Simulation summary

Formula & Case & Method & Remark & Result \\
\hline
hydroxylated m-HfO2(-111), OH_t = 2.3 nm⁻² and OH_br = 2.3 nm⁻² (t = terminal, br = bridging) & reaction O-H* + SiMe3(OEt) → O-SiMe3* + EtOH (first ligand exchange), 1.31 nm² surface cell & ωB97M-V//r2SCAN+rVV10 & r2SCAN+rVV10 missed its lab check on barriers; a higher saddle may lie on the way; other bonds change too & E_rev‡, largest minimum-to-saddle rise 0.89 eV \\
α-cristobalite SiO2(101) slab bearing 4.9 single silanols (≡Si-OH) per square nanometer of surface & band of the bend of OH bonded to Si (mixed with the Si-O stretch of OH bonded to Si; motion of the slab's own bonds; the lower in wavenumber of 2 such; one mode per cell) at the reacting site before the step O-SiMe3* + SiCl4 → O-SiCl3* + SiMe3Cl (earlier: SiMe3(NMe2) binds at O-H and loses NMe2 as HNMe2), cell area 1.6 nm² & rev-vdW-DF2 & not checked against measurements & integrated IR absorption intensity per cell, polarised along the surface normal 0.5 km/mol \\
Ru(0001), with a quarter layer of O in hcp hollows (2×2) & Si atom (in C8H20N2Si; bonded to 2 N, and to O and 2 Ru of the surface) of reacted SiH2(NEt2)2 (split into C8H20N2Si (on O and Ru) and 2 × H (on Ru)), coverage 0.57 per nm² & r2SCAN ΔSCF on r2SCAN+rVV10 geometries & its lab check passed, but had no case like this; other products may be lower & Si 2p3/2 binding energy (referenced to the Fermi level, calibrated to one measured line) 100.76 eV \\
hydroxylated (1-102) surface of α-Al2O3 at OH coverages of 4.1 nm⁻² (terminal) and 4.1 nm⁻² (bridging) & band of the bend of OH bonded to Al (4 modes per cell) at the reacting site before the step O-H* + HfCl4 → O-HfCl3* + HCl, cell area 1.2 nm² & DFT (PBEsol) & not checked against measurements; rough, from few k-points & per-cell infrared absorption intensity summed over x and y in the surface plane 670 km/mol \\